In3GaN4 (space group Pm)
functional: PBEsol
remark: without LO-TO splitting
highest Γ-point phonon frequency: 611 cm^-1

Al3GaAsSb3 (space group R3m)
functional: r2SCAN
remark: without LO-TO splitting
highest Γ-point phonon frequency: 357 cm^-1